DFT results

| Formula | System | Method | Remark | Ground-state partial charge on Al from Bader analysis [e] | Bader charge on core-ionised Al, counting the hole's positive charge [e] |
|---|---|---|---|---|---|
| hydroxylated α-Al2O3(0001), with 15.3 bridging OH per nm² | surface Al atom (bonded to 5 O; 1.3 Å below the adsorbate-free surface's top heavy atom) beside the adsorbed product of the step OH* + MeSO3H → O3SMe* + H2O, coverage 0.73 per nm² | r²SCAN on r²SCAN+rVV10 geometries | the product may have lower forms | 2.51 | 2.97 |